Formula	Symmetry	Case	Theory	Remark	Result
MgTi3Co4	R-3m	Ru substituting for Co (next to 6 Co, 1 Mg and 7 Ti), 1 in 16	r2SCAN	doubtful	substitution energy E_sub -0.56 eV
ordered Cd₀.₅Hg₀.₅Te	#122	substitutional Pb on the Cd site (PbCd), 1-in-8 replacement	PBEsol	-	computed E_LUMO − E_HOMO 0.000 eV
FePdSb4	P21/c	(010) surface, 6.4 Å film	HSE06	doubtful: the cells may differ in a second way, such as a distortion that only some of them made, so their differences needn't come from the stated change	work function 4.51 eV
InNaGe	#216	substitutional Hg on the Na site (HgNa), 1-in-8 replacement	LDA	doubtful: it includes the strain energy of another functional's geometry	substitution energy E_sub 1.20 eV
AuCo₂Zr₂	#127	(100) face, 3.4 Å slab	EAM (force field)	-	E_surf 1.89 J m⁻²
ordered Ga₀.₅Al₀.₅P₀.₇₅As₀.₂₅	#156	neutral Al vacancy (VAl) (next to 4 P), 32 atoms per supercell	PBEsol+D3	doubtful	computed max. energy gap near EF 1.007 eV
Co₂RhMo	#156	-	PBEsol	-	longitudinal sound velocity vl (polycrystalline) 5.875 km/s; polycrystalline shear wave velocity 3.069 km/s; θD^el 440.1 K
Na₂CsH₂F	#71	neutral F vacancy (VF), relative to the pure elements, supercell of 30 atoms	r2SCAN	-	formation energy E_f 6.33 eV
ordered Ta₀.₃₇₅Nb₀.₆₂₅P	#1	substitutional Si on the P site (SiP) (site 1 of 5), 1-in-16 replacement	r2SCAN	-	unit-cell parameter a 4.726 Å; b lattice parameter 6.181 Å; unit-cell edge length c 9.450 Å; ⟨dNN⟩ (dopant site, 6-fold coordination) 2.571 Å; relative change in volume per atom 0.398 %
SnZr₂	#140	(101) face, 10.9 Å slab	v2-sregTM	-	work function 3.68 eV
Mg₂CaAsP	#65	-	TPSS	-	formation energy from the elements -0.82 eV atom⁻¹
Sc2Sb2Se3Te3	Cm	sheet, 1 layer	rev-vdW-DF2	doubtful	electron affinity 4.31 eV